When tetragonal silicon(IV) sulfide (I4̄2d, No. 122) is calculated with evGW0@r2SCAN, the calculated smallest direct gap is 4.918 eV.